When SrBaO4 (space group #65) is calculated with DFT (PBEsol), the mixing energy relative to BaO2 and SrO2 in the I4/mmm structure is 28.52 meV atom⁻¹.